{"formula": "otherwise H-passivated (110) surface of Si", "case": "band of the Si-H stretch of SiH bonded to three Si (one mode per cell) at the reacting site after the step GeH3* → GeH* + H2(g) (at two bonded surface atoms (Si-GeH3 and Si-H)), 1.3 nm² supercell", "xc": "r2SCAN+rVV10", "remark": "not checked against measurements; this method's intensities are noisy on Si and Ge, and weak ones by twofold or more; the product may have lower forms", "surface-normal component of the infrared intensity per cell [km/mol]": 4.0}
{"formula": "H-terminated Ge(100)-(2×1) (one H per dimer atom)", "case": "band of the Ge-H stretch of GeH bonded to three Ge (one mode per cell) at the reacting site after the step Ge-H* + HfCl4 → Ge-HfCl3* + HCl, 1.3 nm² supercell", "xc": "rev-vdW-DF2", "remark": "not checked against measurements; the product may have lower forms", "surface-normal component of the infrared intensity per cell [km/mol]": 16}
{"formula": "amorphous SiO2 with 4.1 OH per nm²", "case": "band of the O-H stretch of hydrogen-bonded OH bonded to Si (the highest in wavenumber of 3 such; one mode per cell) at the reacting site before the step O-H* + HfCl4 → O-HfCl3* + HCl, 1.5 nm² cell", "xc": "PBEsol", "remark": "not checked against measurements; one small patch, and a learned potential made the glass; rough, from few k-points", "per-cell infrared absorption intensity summed over x and y in the surface plane [km/mol]": 920}
{"formula": "hydroxylated MgO(111), with 13.1 bridging OH per nm²", "case": "band of the rock of CH3 bonded to Si (the highest in wavenumber of 3 such; 3 modes per cell) at the reacting site after the step O-H* + SiMe3(NMe2) → O-SiMe3* + HNMe2, 0.9 nm² supercell", "xc": "PBEsol", "remark": "not checked against measurements; the product may have lower forms", "surface-normal component of the infrared intensity per cell [km/mol]": 0.2}
{"formula": "GaN(10-10), with one F on each top Ga and one H on each top N", "case": "band of the antisymmetric Ga-N stretch of NH bonded to three Ga (mixed with the skeletal bend at NH bonded to three Ga; skeletal bend at Ga bonded to F and three N; 11 modes per cell), 1.0 nm² supercell", "xc": "rev-vdW-DF2", "remark": "not checked against measurements; less sure, as it couples to atoms that were held", "surface-normal component of the infrared intensity per cell [km/mol]": 3.5}
{"formula": "AlN(10-10) passivated with one NH2 group on every outermost Al and one H atom on every outermost N", "case": "band of the N-H stretch of hydrogen-bonded NH bonded to Al and Hf (one mode per cell) at the reacting site after the step N-H* + HfCl4 → N-HfCl3* + HCl, 0.9 nm² supercell", "xc": "r2SCAN+rVV10", "remark": "not checked against measurements; noisy force constants; the product may have lower forms", "surface-normal component of the infrared intensity per cell [km/mol]": 13}
{"formula": "hydrogen-covered (100) face of Si0.5Ge0.5 (2×1 phase, one H bound to each dimer atom)", "case": "band of the Si-H stretch of SiH bonded to two Ge and Si (mixed with the Si-H stretch of SiH bonded to Ge and two Si; 2 modes per cell), 1.2 nm² supercell", "xc": "PBEsol", "remark": "not checked against measurements; one random arrangement of the alloy", "surface-normal component of the infrared intensity per cell [km/mol]": 61}
{"formula": "hydroxylated monoclinic HfO2(-111), with 2.3 terminal OH, 2.3 bridging OH and 2.3 H2O per nm²", "case": "band of the O-H stretch of OH bonded to Hf (3 modes per cell), 1.3 nm² cell", "xc": "r2SCAN+rVV10", "remark": "not checked against measurements", "surface-normal component of the infrared intensity per cell [km/mol]": 20}
{"formula": "α-Al2O3(0001) (hydroxylated, bridging OH: 15.3 nm⁻²)", "case": "band of the O-C stretch of CH3 bonded to O (mixed with the rock of CH3 bonded to O; the higher in wavenumber of 2 such; one mode per cell) at the reacting site after the step O-H* + Hf(OMe)4 → O-Hf(OMe)3* + MeOH, 1.4 nm² supercell", "xc": "r2SCAN+rVV10", "remark": "not checked against measurements; the product may have lower forms", "surface-normal component of the infrared intensity per cell [km/mol]": 58}
{"formula": "β-Si3N4(0001) with 6.0 NH2/nm² and 6.0 NH/nm²", "case": "band of the wag of NH2 bonded to Mo (mixed with the Mo-N stretch of NH2 bonded to Mo; one mode per cell) at the reacting site after the step N-MoCl4* + NH3 → N-MoCl3(NH2)* + HCl (earlier: MoCl5 binds at N-H and loses Cl as HCl; one surface proton had also moved), 1.5 nm² supercell", "xc": "r2SCAN+rVV10", "remark": "not checked against measurements; the product may have lower forms; less sure, as it couples to atoms that were held", "surface-normal component of the infrared intensity per cell [km/mol]": 26}
{"formula": "hydroxylated wurtzite ZnO(0001) (5.6 bridging OH/nm²)", "case": "band of the bend of OH bonded to three Zn (the higher in wavenumber of 2 such; 4 modes per cell) at the reacting site before the step O-H* + MoO2Cl2 → O-MoO2Cl* + HCl, 1.1 nm² supercell", "xc": "PBEsol", "remark": "not checked against measurements; the slab has an unscreened polarization field; rough, from few k-points", "per-cell infrared absorption intensity summed over x and y in the surface plane [km/mol]": 180}
{"formula": "4H-SiC(0001) slab with one OH adsorbed on every first-layer Si atom", "case": "band of the bend of OH bonded to Si (the higher in wavenumber of 2 such; one mode per cell), 1.0 nm² supercell", "xc": "rev-vdW-DF2", "remark": "not checked against measurements; an idealized termination", "surface-normal component of the infrared intensity per cell [km/mol]": 370}
{"formula": "clean Si0.75Ge0.25(001)-2×1", "case": "band of the Si-Si stretch of SiH bonded to two Cl and Si (mixed with the motion of the slab's own bonds; symmetric Si-Cl stretch of Cl bonded to Si; one mode per cell) at the reacting site after the step SiH2Cl2(g) → SiHCl2* + H* (at the two atoms of one dimer (bare Si and bare Si)), 2.4 nm² cell", "xc": "PBEsol", "remark": "not checked against measurements; the product may have lower forms", "surface-normal component of the infrared intensity per cell [km/mol]": 4.6}